{"formula": "B11 CuTi (100) surface", "case": "6.3 Å film", "xc": "DFT (LDA)", "work function φ [eV]": 3.34}
{"formula": "rhombohedral Al₃Ga₂P₄As (112̄0) surface", "sg": "No. 160", "case": "7.8 Å film", "xc": "PET-OMAD-S (machine-learned potential)", "γ_surf [J m-2]": 0.90}
{"formula": "CsCl-type cesium iodide (110) surface", "sg": "No. 221", "case": "13.2 Å film", "experimental value": "CsI (Pm-3m): electron affinity = 0.1 eV", "xc": "HSE06@PBE", "electron affinity [eV]": 1.38}
{"formula": "orthorhombic platinum silicide (010) surface", "sg": "No. 62", "case": "7.2 Å film", "experimental value": "PtSi (Pnma): work function = 5.4 eV (approximate mid-value of reported values)", "xc": "DFT-PBE", "work function φ [eV]": 4.86}
{"formula": "BiSbI5Br", "case": "sheet", "xc": "DFT-PBE", "average nearest-neighbour interatomic distance [Å]": 2.994, "thickness between the outermost atoms [Å]": 3.679, "lattice parameter along the a axis [Å]": 7.635, "unit-cell edge length b [Å]": 7.644, "average distance from I to its 2 nearest neighbors [Å]": 3.086, "average distance from Br to its 2 nearest neighbors [Å]": 2.898}
{"formula": "rhombohedral GeSnSSe", "sg": "No. 160", "case": "neutral Sn vacancy, 28-atom cell", "xc": "DFT-HSE06", "calculated HOMO-LUMO energy gap ΔE_HL [eV]": 0.000}
{"formula": "orthorhombic Ti₂ZrPb₃O₉", "sg": "No. 35", "case": "neutral Zr-on-Ti antisite, 30-atom cell, from the pure elements", "xc": "DFT-PBE", "remark": "doubtful", "defect formation enthalpy ΔH_f [eV]": -0.56}
{"formula": "rhombohedral GaBSb₂", "sg": "No. 160", "case": "substitutional Ge on the Ga site, 14.3% Ge", "xc": "DFT-PBE", "remark": "doubtful", "near-Fermi-level density of states (DOS, window half-width ≈ 0.4 eV) [states/eV per atom]": 0.168}
{"formula": "silicon-I (110) surface", "case": "5.8 Å film, hydrogen-capped", "xc": "PET-MAD-S 1.6 (machine-learned potential)", "surface formation energy with respect to the bulk and H₂ molecules [J m-2]": 0.239}
{"formula": "trigonal FeCrN₂", "sg": "No. 156", "xc": "MS2", "near-Fermi-level density of states (DOS, window half-width ≈ 0.4 eV) [states/eV per atom]": 0.523, "spin polarisation in the vicinity of the Fermi level [%]": -1.14, "maximum local spin moment [μ_B]": 1.881}
{"formula": "2H-aluminium phosphide (101̄0) surface", "case": "13.5 Å film", "experimental value": "bulk AlP (F-43m): smallest direct gap = 3.6 eV (298 K)", "xc": "DFT-PBE", "calculated direct gap E_g,dir [eV]": 1.934}
{"formula": "cubic Laves phase Ir₂Sr", "case": "substitutional Ru on the Ir site, 6.25% Ru", "xc": "DFT-PBE", "lattice parameter along the a axis [Å]": 7.768, "average distance from the dopant site to its 6 nearest neighbors [Å]": 2.732, "volumetric strain based on volume per atom [%]": 0.635}
{"formula": "HfZrN2Cl2", "sg": "R3m", "case": "sheet, 1 layer", "xc": "PBE+D3(BJ)", "electron affinity [eV]": 4.56}
{"formula": "tetragonal Zn₄TeSeS₂", "sg": "No. 111", "xc": "MACE-MPA-0 (machine-learned potential)", "B_0 [GPa]": 56}
{"formula": "beta-gallium(II) selenide", "sg": "No. 194", "case": "atomically thin sheet, 1 layer", "experimental value": "GaSe (phase not stated): electron affinity = 3.35 eV", "xc": "PBE+D3(BJ)+SOC", "electron affinity [eV]": 3.77}
{"formula": "orthorhombic lithium gallium oxide (LiGaO₂)", "sg": "No. 33", "xc": "DFT-PBEsol", "conduction-band effective mass [m_0]": 0.40}
{"formula": "rhombohedral elemental silver (Ag)", "sg": "No. 166", "case": "(0001) facet, 7.1 Å film", "experimental value": "Ag (Fm-3m): mean surface energy = 1.14 J/m² (crystal-vapour)", "xc": "PET-OMat-S (machine-learned potential)", "γ_surf [J m-2]": 0.72}
{"formula": "cubic aluminum nitride", "sg": "No. 216", "experimental value": "band gap = 5.4 eV (zincblende, indirect)", "xc": "HSE06@PBE", "calculated bandgap energy [eV]": 4.61}
{"formula": "TiSi", "sg": "Cmmm", "case": "(010) surface, 10.5 Å film", "xc": "revPBE", "near-Fermi-level density of states (DOS, window half-width ≈ 0.2 eV) [states/eV per atom]": 0.711}
{"formula": "orthorhombic ordered Sn₀.₅Ge₀.₅S", "sg": "No. 26", "case": "atomically thin sheet, 1 layer", "xc": "PET-OMAD-S (machine-learned potential)", "remark": "doubtful: it includes the strain energy of another functional's geometry", "formation energy per atom [eV/atom]": -0.29}
{"formula": "rhombohedral ordered Si₁.₅Ge₁.₅N₄", "sg": "No. 166", "xc": "GLLB-SC", "hole eff. mass (directional harmonic avg.) [m_0]": 0.868}
{"formula": "tetragonal Si₃CGe₂", "sg": "No. 119", "case": "neutral Si-on-Ge antisite, 30-atom cell", "xc": "DFT-PBE", "near-Fermi-level density of states (DOS, window half-width ≈ 0.4 eV) [states/eV per atom]": 0.068}
{"formula": "InGaNAs", "sg": "P3m1", "case": "(11-20) surface, 5.6 Å film", "xc": "RPBE+D3", "valence band maximum below the vacuum level [eV]": 4.61}
{"formula": "β-indium monoselenide", "sg": "No. 194", "case": "atomically thin sheet, 1 layer", "xc": "PET-OMAD-S+D3(BJ) (machine-learned potential)", "formation energy per atom [eV/atom]": -0.32}
{"formula": "rutile GeO2", "sg": "P42/mnm", "case": "(110) surface, 12.5 Å film", "xc": "DFT-PBEsol", "γ_surf [J m-2]": 1.06}
{"formula": "trigonal AlGaNAs (112̄0) surface", "sg": "No. 156", "case": "3.5 Å film", "xc": "DFT (LDA)", "calculated bandgap energy [eV]": 2.13}
{"formula": "InAlN2", "sg": "P3m1", "case": "(11-20) surface, 10.0 Å film", "experimental value": "Al0.5In0.5N (alloy, wurtzite, P63mc): optical gap = 2.56 eV (film, sputtered on sapphire, degenerate n-type 10^20-10^21 cm-3, Burstein-Moss shifted)", "xc": "DFT-HSE06", "calculated direct gap E_g,dir [eV]": 2.009}
{"formula": "cubic ordered HgSe₀.₂₅S₀.₇₅", "sg": "No. 215", "xc": "LAK", "calculated HOMO-LUMO energy gap ΔE_HL [eV]": 0.000}
{"formula": "ordered CdBr₁.₅Cl₀.₅", "case": "atomically thin sheet", "xc": "r²SCAN+D3(BJ)", "electron affinity [eV]": 3.68}
{"formula": "tetragonal SnSi₅ (100) surface", "sg": "No. 119", "case": "5.9 Å film, hydrogen-capped", "xc": "HSE06@PBE", "calculated bandgap energy [eV]": 1.73}
{"formula": "NbCl4", "sg": "C2/m", "xc": "PBE+D3(BJ)", "conduction-band effective mass [m_0]": 2.19}
{"formula": "triclinic Sb₂SeTe₂", "sg": "No. 1", "case": "substitutional Br on the Te site (site 2 of 4), 1 in 12", "xc": "DFT-r2SCAN", "remark": "doubtful: it includes the strain energy of another functional's geometry", "ΔE_sub [eV]": -0.30}